formula, space group, case, theory, result
LiCN5H2, P21/c, -, r2SCAN+rVV10, net magnetic moment μ 0.00 μ_B/atom
Ruddlesden-Popper Sr2MoO4, -, -, r2SCAN+rVV10, particle elongation (Gibbs–Wulff construction) 1; Wulff shape flatness 1.16; fractional area of the dominant set of symmetry-equivalent faces on the Wulff polyhedron 33 %; ⟨γ⟩_Wulff 1.256 J m⁻²; energy of formation of a 5 nm nanocrystal -2.662 eV/atom; equilibrium crystal shape (ECS) sphericity Ψ 0.91
fluorite-type PtSn2, Fm-3m, (211) surface, r2SCAN, surface formation energy 0.72 J m⁻²
CsBi2Br7, P-1, -, HSE06, calculated lowest direct bandgap 3.73 eV; calculated energy gap including spin-orbit interaction 2.82 eV
Ti3NiSi3, C2/m, "(20-1) surface, no spin", r2SCAN, WF 3.68 eV
ZnHf3N2, P63/mmc, "neutral missing Zn atom (v_Zn), at the Zn-rich extreme", r2SCAN, defect formation enthalpy ΔHf 2.20 eV
SrNi6Ge4, P-6m2, -, r2SCAN, crystal density 7.92 g/cc; signed distance to the hull of all other phases (positive above) 57 meV/atom; atomisation energy per atom 4.44 eV/atom; DOS at the Fermi level 0.49 per eV per atom
Ti7Ta8WC16, P-1, (-311) slab, r2SCAN, WF 3.62 eV
Mg7Mn(O2)8, R-3, -, "harmonic phonons in HSE06 (as a correction to r2SCAN's, with PBEsol+U's Born charges)", "lowest HSE06 optical phonon frequency at Γ (negative if imaginary) 161 cm-1; ω_max(Γ) (HSE06, no LO-TO splitting) 976 cm-1; HSE06 frequency of the lowest cell-doubling zone-boundary mode (imaginary modes shown as negative) 126 cm-1; wavenumber of the largest imaginary mode at the HSE06 level (written as negative, 0 if absent) 0 cm-1; upper limit of the phonon spectrum calculated with HSE06 976 cm-1; first moment of the normalized HSE06 phonon DOS 418 cm-1"
Al2GeTe, I-42d, Be dopant on an Al site (Be_Al), "the study of a defect (r2SCAN+rVV10, against HSE06's band edges)", dopant formation energy at mid-gap 0.69 eV
In4S3, Pnnm, -, r2SCAN+rVV10, shear elastic modulus 20 GPa; elastic modulus (E) 50 GPa
1:2 ordered perovskite Ba3CaNb2O9, -, -, r2SCAN+rVV10, shear elastic modulus 82 GPa; elastic modulus (E) 204 GPa